Simulation summary

Within TASK, TlMgBiI6 (P312) is found to have a hole mass (harmonic mean over directions) of 1.613 m_e.